SevenNet-0 (machine-learned potential) gives Cu2GaAlO4 (No. 164) (cell parameters taken from Cu2InAlO4) a stiffness matrix element C44 of 33.83 GPa, a Poisson's ratio (Voigt–Reuss–Hill average) of 0.310, a polycrystalline longitudinal sound velocity of 5.796 km/s, a transverse sound velocity vt of the polycrystalline aggregate of 3.044 km/s and a θD from elastic constants of 440.8 K.
GGA-PBE predicts that TiHf2ZrSi4 (No. 47) (remark: doubtful: it includes the strain energy of another functional's geometry) has an E_form of -0.48 eV per atom.
PET-OMat-S (machine-learned potential) predicts that spinel CoNi2S4 (Fd-3m) (at 4 GPa) has a mean atomic volume of 14.3 A^3/atom.
GGA-PBE predicts that PdPt5GeSi5 (No. 25) (remark: doubtful: it includes the strain energy of another functional's geometry) has an E_form of -0.53 eV per atom.
SevenNet-0 (machine-learned potential) gives GeSSe (No. 1) (remark: doubtful: it relaxed to a cell whose proportions differ from the given one's by over 8%) an E_form of -0.30 eV per atom.
GGA-PBEsol predicts that LiAuAsCl (No. 59) has a mean atomic volume of 19.6 A^3/atom.
vdW-DF predicts that cubic perovskite rubidium magnesium fluoride (No. 221) has a lowest zone-centre optic mode frequency (negative when imaginary) of 154.0 cm⁻¹.
GGA-PBE gives Pb2ScBiO6 (No. 123) a mean atomic volume of 14.8 A^3/atom.